added Cl atom at a regular Si-Si bond near the Si₄O₅N₂/Si(001) interface, Si side of interface 1, d = 1.0 Å by TASK (remark: one site in one model; shallow levels aren't counted; the passivant doesn't stay bonded at the defect) -> equilibrium charge state at EF = E_VBM of Si 1 e, thermodynamically stable charge state for EF at the Si CBM -1 e
an N vacancy near the interface of Si3N4 on Si(111), 5.4 Å into the amorphous Si3N4 from interface 1, at a site bonded to 3 Si by TASK (remark: one site in one model; shallow levels aren't counted; the defect moves or rebonds away from this site) -> equilibrium charge state at EF = E_VBM of Si 1 e, thermodynamically stable charge state for EF at the Si CBM -1 e
an N vacancy with added 2 F near the interface of Si2N2O on Si(001), 0.2 Å into the Si from interface 1 by TASK (remark: one site in one model; shallow levels aren't counted) -> equilibrium charge state at EF = E_VBM of Si 1 e, thermodynamically stable charge state for EF at the Si CBM -1 e
B at the Si site with added H near the SiO₂/Si(001) interface, interface structure 3, Si side of interface 1, d = 3.5 Å by HSE06 (remark: one site in one model; shallow levels aren't counted) -> equilibrium charge state at EF = E_VBM of Si 0.00 e, thermodynamically stable charge state for EF at the Si CBM -1 e
a Si vacancy near the interface of ZrO2/SiO2 on Si(001), 1.7 Å into the Si from interface 1, the upper (001) face of Si against SiO2, at a site bonded to 4 Si by HISS (remark: one site in one model; shallow levels aren't counted; a nearby site is lower; a lower state of another sort isn't counted; the defect moves or rebonds away from this site; includes a wider rearrangement of the stack) -> equilibrium charge state at EF = E_VBM of Si 2 e, thermodynamically stable charge state for EF at the Si CBM -1 e
interstitial O near the interface of Al2O3 on Si(001), 0.5 Å into the amorphous Al2O3 from interface 2, the lower (001) face of Si against Al2O3, bonded to 2 Si at charge 0, bonded to 3 Al at charge -2 by HISS (remark: one site in one model; shallow levels aren't counted; includes a wider rearrangement of the stack; the defect moves or rebonds away from this site; its depth differs with its charge) -> equilibrium charge state at EF = E_VBM of Si 0.00 e, thermodynamically stable charge state for EF at the Si CBM -2 e
O interstitial close to the Si(001)/HfO₂ interface, 0.6 Å deep on the Si side of interface 2, lower Si(001)/HfO₂, 2 Si bonds at q = +2, 2 Si bonds at q = 0 by r²SCAN (remark: one site in one model; shallow levels aren't counted) -> equilibrium charge state at EF = E_VBM of Si 2 e, thermodynamically stable charge state for EF at the Si CBM 0.00 e